DFT results

MACE-MPA-0 (machine-learned potential) gives cubic rhenium(VI) oxide (space group Pm-3m) (+1% strain applied along the [111] axis) an energy relative to the unstrained cell of 0.705 meV/atom and a uniaxial stress, positive in tension of 1.678 GPa.

DFT-LDA predicts that In2Al2SbAs3 (space group P-4m2) (-1.5% strain applied along the [001] axis) has an energy relative to the unstrained cell of 0.981 meV/atom and a uniaxial stress, positive in tension of -0.784 GPa.

PET-MAD-S 1.6 (machine-learned potential) gives W2AlC (space group P63/mmc) (-1.5% biaxial strain in the (10-10) plane) an energy relative to the unstrained cell of 7.823 meV/atom and a mean in-plane stress, positive in tension of -6.354 GPa.

r²SCAN gives Cs2MgI2Cl2 (space group I4/mmm) (-2.25% strain applied along the [100] axis) an energy relative to the unstrained cell of 1.237 meV/atom and a uniaxial stress, positive in tension of -0.476 GPa.

GGA-PBEsol gives β-cristobalite-type GeO2 (space group I-42d) (-1.2% uniaxial strain along [001]) an energy relative to the unstrained cell of 0.215 meV/atom and a uniaxial stress, positive in tension of -0.333 GPa.

PET-OMat-S (machine-learned potential) predicts that In7P2As2Sb3 (space group R3m) (+1.2% strain applied along the [0001] axis) has an energy relative to the unstrained cell of 1.024 meV/atom and a uniaxial stress, positive in tension of 0.866 GPa.

MACE-MPA-0 (machine-learned potential) gives zircon-type bismuth orthovanadate (+1.6% strain applied along the [100] axis) an energy relative to the unstrained cell of 1.730 meV/atom and a uniaxial stress, positive in tension of 2.268 GPa.

r²SCAN predicts that gahnite (zinc aluminate) (-2.25% strain applied along the [111] axis) has an energy relative to the unstrained cell of 5.442 meV/atom and a uniaxial stress, positive in tension of -8.179 GPa.

DFT-LDA predicts that wurtzite magnesium selenide (space group P6_3mc) (biaxially strained by +1.2% in the (10-10) plane) has an energy relative to the unstrained cell of 1.561 meV/atom and a mean in-plane stress, positive in tension of 0.797 GPa.

r²SCAN predicts that LiScSn2O6 (space group R3) (-2.4% strain applied along the [0001] axis) has an energy relative to the unstrained cell of 4.060 meV/atom and a uniaxial stress, positive in tension of -4.677 GPa.

rev-vdW-DF2 gives GaBNP (space group P3m1) (biaxially strained by -3% in the (10-10) plane) an energy relative to the unstrained cell of 29.61 meV/atom and a mean in-plane stress, positive in tension of -13.75 GPa.

r2SCAN+rVV10 gives Sn2As2Te5 (space group P-3m1) (biaxially strained by -1% in the (0001) plane) an energy relative to the unstrained cell of 1.563 meV/atom and a mean in-plane stress, positive in tension of -0.853 GPa.